Computed values

formula & space group & system & functional & lowest zone-center optical phonon frequency (negative if imaginary) [1/cm] \\
\hline
hexagonal pentacopper silicide & No. 189 & -2% uniaxial strain along [11-20] & PET-MAD-S 1.6 (machine-learned potential) & 128.3 \\
BaAgAuF6 & C2 & - & SevenNet-l3i5 (machine-learned potential) & 45.12 \\